Formula, System, Method, Remark, Result
W(100) with one W atom 4.6 Å below the surface replaced by S, -, RPBE on rescaled rev-vdW-DF2 geometries, the same calculation in rev-vdW-DF2 missed its lab check on pure metals, "substitution energy (S taken from gaseous H2S minus H2, W returned to solid W) 3.29 eV"
"H2O impurity (one molecule, intact or as two OH) in underdense amorphous InGaZnO₄ (5.24 g/cm³)", "at a site beside a void where it rests at charge 0 as two hydroxyls, with O bonded to Zn at 2.10 Å, Zn at 2.25 Å, In at 2.26 Å, and O bonded to Ga at 1.93 Å, Zn at 1.95 Å, Fermi level at the conduction band minimum, against water vapour", DFT-HSE06, "a learned potential made the glass; not checked against measurements, and a related check on crystals missed; without dispersion; one site in one model", formation energy (charge 0) -0.82 eV
CNC(CH₂)NC* dissociation into CH₂CNC* and CN* on Ru(0001), -, rev-vdW-DF2, this method missed its lab check, activation barrier from the adsorbed reactant 1.08 eV
SiHCH₃* dissociation into CH₃* and SiH* on Mo(110), -, rev-vdW-DF2, -, C-Si distance in the transition state (breaking bond) 2.20 Å; magnitude of the transition state's imaginary frequency (rigid slab) 289 cm-1; net Bader charge on the adsorbate in the transition state -0.46 e; zero-point correction to the forward barrier -0.04 eV
β-Si₃N₄(0001) with a mixed termination of 6.0 NH₂ nm⁻² and 6.0 NH nm⁻², "etch step (*N)2(*NH)Si(CH3) + HF(g) → (*N)2SiF(CH3)···*NH2 (HF adding across the Si-N back bond (to *NH)), 1.50 nm² supercell", r2SCAN+rVV10, -, "highest occupied level of the slab (before the step, relative to vacuum) -4.31 eV; lowest unoccupied level of the slab (before the step, relative to vacuum) -0.57 eV; change in the cell's outward dipole (at the transition state, from the surface before the step) -0.19 e Å"
the gas-phase dissociative ionization e⁻ + Mo(C4H6)(CO)4 → Mo(C4H6)(CO)3 + CO⁺ + 2 e⁻, ligand: butadiene, B2GP-PLYP-D3(BJ)//ωB97X-D3(BJ), not checked against measurements, thermochemical threshold energy at 0 K 15.45 eV
4H-SiC, "O_{C} defect, 4H phase, O displaced from the C h site on relaxation, charge-neutral defect", PBEsol (partly with r2SCAN force constants) + T-matrix, "not checked against measurements; from a small supercell, whose images affect the defect strongly", resonant phonon-scattering frequency 4.6 THz
aqueous binding of C₂O₄²⁻ to [Ru(H₂O)₆]²⁺ yielding [Ru(C₂O₄)(H₂O)₄] + 2 H₂O, "ligand, in any protonation state: oxalate", ωB97M-V/SMD//B3LYP-D4 with 12 explicit outer waters, this method missed its lab check; the method's mean absolute error on like measurements is 1.8 log units; a structure keeps a stray imaginary mode, log10 of the binding constant at 25 °C 6.6; standard Gibbs energy of reaction at 25 °C -37.4 kJ/mol